RhZnAl4 in #141 by r2SCAN => CIE 1976 lightness 76, CIELAB a* (+ red, − green) 15, yellowness (b*) 6, C*ab 16
BaCaZn17 in #160 by r2SCAN => CIE 1976 lightness 88, CIELAB a* (+ red, − green) -1, yellowness (b*) -1, C*ab 1
ZnAl5 in Amm2 by r2SCAN => CIE 1976 lightness 97, CIELAB a* (+ red, − green) 0.00, yellowness (b*) 0.00, C*ab 0.00
PtRhS4 in #12 by r2SCAN+rVV10 => CIE 1976 lightness 71, CIELAB a* (+ red, − green) -1, yellowness (b*) -5, C*ab 5
SrCaPdAu in #216 by r2SCAN => CIE 1976 lightness 82, CIELAB a* (+ red, − green) 0.00, yellowness (b*) 7, C*ab 7
HfCrC in P-62m by r2SCAN => CIE 1976 lightness 78, CIELAB a* (+ red, − green) 2, yellowness (b*) 6, C*ab 6
SmPt2Si2 in #129 by r2SCAN => CIE 1976 lightness 71, CIELAB a* (+ red, − green) 0.00, yellowness (b*) 7, C*ab 7
RuInSn2 in #63 by r2SCAN => CIE 1976 lightness 77, CIELAB a* (+ red, − green) -1, yellowness (b*) -1, C*ab 2
FeRhAu in #63 by r2SCAN => CIE 1976 lightness 82, CIELAB a* (+ red, − green) 1, yellowness (b*) 2, C*ab 2
TiRuSi in Ima2 by r2SCAN => CIE 1976 lightness 80, CIELAB a* (+ red, − green) 0.00, yellowness (b*) 0.00, C*ab 1
tau7-Fe2Al3Si3 by r2SCAN => CIE 1976 lightness 75, CIELAB a* (+ red, − green) -1, yellowness (b*) -2, C*ab 2
BaRuInGa2 in #123 by r2SCAN => CIE 1976 lightness 73, CIELAB a* (+ red, − green) 2, yellowness (b*) 0.00, C*ab 2